Simulation summary

Q: What does dielectric-dependent range-separated hybrid r²SCAN give for Ag-for-W substitution in a freestanding 2H-phase WSe₂ monolayer (remark: a charge is only barely stable; such values missed their lab check)?
A: The transition level above valence band (-1/-2) is 2.54 eV, the transition level below conduction band (-1/-2) is 0.04 eV and the transition level relative to the vacuum level (-1/-2) is -3.23 eV.

Q: What does transition-state theory on r²SCAN+rVV10 give for the reaction MoO2Cl2 → MoO2Cl* + Cl* at a full inhibitor layer of butanethiol (bound by BuSH + OH* → C4H9S* + H2O; 3.3 per nm²) on a-HfO₂ (6.7 OH/nm²) (1.19 nm² cell, gas at 10 Pa) (remark: not checked against measurements; from a constrained structure, not a true saddle; one patch of a glass that a learned potential made; with estimated vibrations)?
A: The log10 of the prefactor of the reaction from the adsorbed state in s⁻¹ (400 °C) is 13.2 and the log10 of the rate constant of the reaction from the adsorbed state in s⁻¹ (400 °C) is 9.0.

Task: estimate the r²SCAN+rVV10 result for Pt(MeCp)Me3 adsorbed on bare β-Ga2O3(010) (coverage 0.73 per nm², intact) (remark: partly dissociated, with a bond stretched by over 18%; the surface is metastable, as it has a lower form).
Answer: deformation energy of the surface 0.90 eV, deformation energy of the adsorbate 2.78 eV, interaction energy of the deformed adsorbate and surface -5.39 eV and nonlocal dispersion term of the adsorption energy -0.72 eV

Task: estimate the RPBE//rev-vdW-DF2 result for MoOI3 adsorbed on Si-terminated Mo3Si(110) (remark: the same calculation in rev-vdW-DF2 missed its lab check).
Answer: adsorption energy (negative if bound) -1.94 eV and formation energy (against Mo(s), HI(g), H2O(g) and H2(g)) -2.90 eV

Q: What does DFT-r2SCAN give for tetragonal (P42/nmc) HfO₂ co-doped with 6.25 at.% La and 6.25 at.% Ta (cation basis) (clamped to the polar phase's (001) plane at 0% biaxial strain, in its own lowest orientation, one quasi-random Hf28La2Ta2O64 cell) (remark: the same calculation in r2SCAN+rVV10 missed its lab check; the tetragonal cell is distorted, and is tetragonal only on average)?
A: The mean static permittivity (at fixed strain) is 31.4, the static permittivity normal to the film (at fixed strain, with its fourfold axis in the film's plane) is 38.6, the lowest principal static permittivity (at fixed strain) is 18.5, the middle principal static permittivity (at fixed strain) is 32.9 and the highest principal static permittivity (at fixed strain) is 42.9.

Task: estimate the optB88-vdW//r²SCAN+rVV10 result for the reaction HfCl4 → HfCl3* + Cl* at a full inhibitor layer of (dimethylamino)trimethylsilane (bound by SiMe3(NMe2) + H* → SiC3H9* + C2H7N; 3.4 per nm²), less one molecule per cell, on a-InGaZnO₄ (6.9 OH/nm²) (1.16 nm² cell) (remark: not checked against measurements; from a constrained structure, not a true saddle; one patch of a glass that a learned potential made; the slab has a lower form; the top may be a constrained point on the way into the layer).
Answer: transition-state energy (relative to the separated reactants) -0.47 eV and shift of the transition-state energy by the inhibitor (inhibited less uninhibited surface, each at its best site) 1.23 eV

Q: What does r²SCAN+rVV10 on rev-vdW-DF2 geometries give for an ordered monolayer of the alkene C14H12 (Si-H* + R-CH=CH2 → Si-CH2CH2R*, R = biphenyl-4-yl) on (111) face of Si with one Si–H bond per top-layer atom (3.91 molecules per nm², 2 per cell) (remark: this kind of calculation missed its lab check; such changes were mostly too negative)?
A: The change in work function on coating (the step in the vacuum level, with no band bending) is -0.45 eV.

Q: What does r²SCAN+rVV10 give for SiH₄ adsorbed on the fluorinated α-Al₂O₃(0001) surface with a bridging F density of 15.3 nm⁻² (coverage 0.73 per nm², intact)?
A: The shortest nonbonded distance from adsorbate Si to surface F is 3.54 Å and the largest change in Si-H bond length on adsorption is 0.001 Å.